| Compound | Symmetry | Functional | Result |
|---|---|---|---|
| orthorhombic barium cuprate (BaCuO₂) | Cmcm | DFT-r2SCAN | elastic constant (C11) 160 GPa; elastic constant (C12) 55.4 GPa; elastic constant (C13) 27.1 GPa; elastic constant (C22) 150 GPa; elastic constant (C23) 61.6 GPa; elastic constant (C33) 132 GPa |
| monoclinic Rh₂FeSe₄ | C2/m | DFT-r2SCAN | elastic constant (C44) 60.9 GPa; elastic constant (C55) 41.5 GPa; elastic constant (C66) 25.1 GPa; elastic constant (C15) -18.2 GPa; elastic constant (C25) 9.6 GPa; elastic constant (C35) -7.7 GPa |
| tetragonal Pt₂NiHf | P4/mmm | DFT-r2SCAN | elastic constant (C11) 347 GPa; elastic constant (C12) 175 GPa; elastic constant (C13) 173 GPa; elastic constant (C33) 360 GPa; elastic constant (C44) 124 GPa; elastic constant (C66) 143 GPa |
| tetragonal Al₆TaZr | P4/mmm | DFT-r2SCAN | elastic constant (C11) 236 GPa; elastic constant (C12) 97.3 GPa; elastic constant (C13) 49.7 GPa; elastic constant (C33) 259 GPa; elastic constant (C44) 110 GPa; elastic constant (C66) 145 GPa |